BaBiPO6 (P312)
functional: GGA-PBEsol
static εr: 13.2

MgCd3Te3Se (R3m)
functional: r²SCAN
static εr: 9.6

YSc2InN4 (I4/mmm)
functional: GGA-PBEsol
remark: doubtful: two programs disagree under PBEsol
static εr: 131.1

Li2PtH6 (Fm-3m), (001) in-plane biaxial strain of +3.6%, no out-of-plane cell relaxation
functional: GGA-PBEsol
static εr: 13.5

NaLiCuPS4 (I-4), (001)-plane biaxial strain: +0.8%
functional: r²SCAN+D3(BJ)
static εr: 8.5

Ba4SeTe3 (Pmmm), at 1.5 GPa
functional: GGA-PBEsol
static εr: 13.2

MgGa2HfO6 (R3)
functional: r²SCAN
static εr: 15.1

BiGaSO6 (P312)
functional: GGA-PBEsol
remark: doubtful: two programs disagree under PBEsol
static εr: 34.7

Sr2ZrSnO6 (C2/m)
functional: r²SCAN
static εr: 22.8

CsBaN3O6 (R3), using the CsCaN3O6 cell parameters
functional: GGA-PBEsol
static εr: 6.7

VBiO5 (C2/c), (001)-plane biaxial strain: +1.5%
functional: r²SCAN
remark: doubtful
static εr: 13.0

La2Zr2O7 (C2/m)
functional: GGA-PBEsol
static εr: 12.2
expt.: La2Zr2O7 (Fd-3m): static permittivity = 25 (ceramic)